{"compound": "clean (110)-oriented RuAl surface", "system": "surface Ru atom (bonded to 6 Al and 4 Ru, and to N of the adsorbate; 0.1 Å above the adsorbate-free surface's top heavy atom; one of 2 alike) beside intact adsorbed benzotriazole, surface concentration Γ = 1.00 nm⁻²", "method": "PBEsol ΔSCF on r²SCAN+rVV10 geometries", "remark": "its lab check passed, but had no case like this", "core-level Ru 3d5/2 binding-energy shift (relative to the substrate's own line) [eV]": 0.17}